Calculated properties

According to AK13, In4Ga3AlAs8 (P-4m2) has an electron effective mass of 0.08 m₀. At the HSE06 hybrid DFT level, Cs2K2OAt2 (No. 139) shows an electron effective mass of 0.31 m₀. At the WC level, RbNaLi2Se2 (No. 99) shows an electron effective mass of 0.26 m₀. According to r2SCAN meta-GGA, ScNaSSe (No. 160) has an electron effective mass of 0.97 m₀. According to HSE06 hybrid DFT, BaSr3Mg2Sb2As2 (No. 8) has an electron effective mass of 0.19 m₀. At the r2SCAN meta-GGA level, CsInS2 (No. 140) shows an electron effective mass of 0.32 m₀. At the DFT (PBEsol) level, BeZnCd2SeTe3 (No. 38) shows an electron effective mass of 0.10 m₀. At the rev-vdW-DF2 level, HfZr3I8 (No. 160) shows an electron effective mass of 0.50 m₀. According to DFT (PBEsol), Na2HPS4 (No. 1) has an electron effective mass of 0.99 m₀. At the optPBE-vdW level, AgIn4AlSe8 (No. 111) shows an electron effective mass of 0.11 m₀. According to r²SCAN-L, MgCuZn2O4 (No. 25) has an electron effective mass of 1.09 m₀. According to DFT (PBEsol), Cd2HgZnTe4 (Pm) (remark: doubtful: the gap is so narrow that the bands may be inverted) has an electron effective mass of 0.02 m₀. At the SG4 level, KN3 (R-3m) (remark: doubtful) shows an electron effective mass of 1.26 m₀. According to HSE06 hybrid DFT, NaHg2GaTe4 (I-42m) has an electron effective mass of 0.08 m₀. At the r2SCAN meta-GGA level, NaZn2GaO4 (No. 121) shows an electron effective mass of 0.27 m₀. At the optB88-vdW level, Rb2NaRhI4Br2 (No. 12) (remark: doubtful) shows an electron effective mass of 0.90 m₀. According to r2SCAN meta-GGA, LiIrSe2 (P-3m1) (remark: doubtful) has an electron effective mass of 0.35 m₀. According to DFT (PBEsol), strontium hexafluorogermanate (No. 166) has an electron effective mass of 0.58 m₀. According to TASK, LiZn2AlO4 (No. 121) has an electron effective mass of 0.39 m₀. At the r²SCAN+SOC level, Li2CuVS3Se (No. 8) shows an electron effective mass of 2.10 m₀. At the MS0 level, ScIn4N5 (No. 119) shows an electron effective mass of 0.09 m₀. According to DFT (PBEsol), CdN6 (No. 5) has an electron effective mass of 0.87 m₀. According to DFT (PBEsol), BaLaScHfO6 (No. 146) has an electron effective mass of 0.62 m₀. At the vdW-DF-cx level, LaAs2O4Br (P4/mmm) (remark: doubtful: the gap is so narrow that the bands may be inverted) shows an electron effective mass of 0.15 m₀.